Simulation summary

crystal, space group, method, result
Ca2PtGe2, P4/mbm, r2SCAN, unsigned quadrupole coupling constant (QCC) of Ge 58.8 MHz; highest zero-field quadrupole resonance frequency of the Ge nuclei 9.60 MHz
Tm3Sb, P42/n, r2SCAN+rVV10, Tm 5d projected DOS at the Fermi level (states/eV per Tm atom) 0.89; Sb 5s projected DOS at the Fermi level (states/eV per Sb atom) 0.013; Sb 5p projected DOS at the Fermi level (states/eV per Sb atom) 0.11